DFT results

Crystal, Symmetry, System, Theory, Remark, Result
(0001)-oriented β-Si3N4 with surface concentrations of 6.0 × 10¹⁴ NH2/cm² and 6.0 × 10¹⁴ NH/cm², -, "Si atom (in Cl2H3N2Si; bonded to N and 2 Cl, and to N of the surface) of the adsorbed product of the step N-SiCl3* + N2H4 → N-SiCl2(NHNH2)* + HCl (earlier: SiCl4 binds at N-H and loses Cl as HCl), surface concentration Γ = 0.67 nm⁻²", r²SCAN+rVV10, the product may have lower forms, "bond length d(Si-N) 1.70 Å; bond length d(Si-Cl) 2.07 Å; length of the Si-N bond to the substrate 1.67 Å; height along the surface normal, measured from the adsorbate-free slab's topmost heavy atom 1.6 Å"
cubic yttrium(III) oxide, Ia-3, "N-for-O substitution adjacent to a Si-for-Y substitution (NO–SiY), C1-symmetric defect with net charge -2", RPBE at r²SCAN's lattice, -, length of the defect's Si-N bond 1.723 Å